monoclinic hafnia (P21/c, #14), Os replacing Hf, lowest formation energy configuration for each q by DD-r²SCAN (remark: the supercell may bias an open shell's anisotropy; not checked against measurements) → biaxial strain coefficient of the formation energy, (001) plane, tensile strain positive, charge state q = 0 92 meV/%, formation energy change per unit tensile strain under [100] uniaxial stress, defect charge 0 3 meV/%
F⁺ fragment ion production via e⁻ + SiF3(O2CH) → SiF2(O2CH) + F⁺ + 2e⁻ in the gas phase by PBE0-D3(BJ)//ωB97X-D3(BJ) (remark: not checked against measurements) → thermochemical reaction threshold ΔE(0 K) 23.99 eV
Si0.5Ge0.5(100)-(2×1), with one H on each dimer atom, then modified (added HCl: 4.9 per nm²), recoil ejection of GeH2 from the surface, kick along the outward normal to the group GeH2 as a whole, which has 1 Ge-Si and 1 Ge-Ge bonds to the surface and whose Ge lies 3.36 Å below the highest atom, 1.22 nm² cell at 0 K by PBEsol on r²SCAN geometries (remark: not checked against measurements) → neutral GeH2 removal energy at frozen geometry 4.38 eV
SiOₓ (amorphous, x = 1.5, cell formula Si44O66), reaction Si-Si + HF → Si-F + H-Si of one molecule with one Si-Si bond, at one 2.33 Å bond picked as typical, with the attacked Si bonded to 1 O and 3 Si, and the leaving Si to 3 O and 1 Si at angles of 105°, 110° and 115° to the bond, in the product by r²SCAN+rVV10 (remark: the glass is a bond-switching model) → interatomic distance between the attacked and leaving silicon atoms 3.85 Å, Si(attacked)–F(molecule) distance 1.63 Å, F–H distance (F from the molecule, H the transferred atom) 4.21 Å, distance between the leaving Si and the transferred H 1.48 Å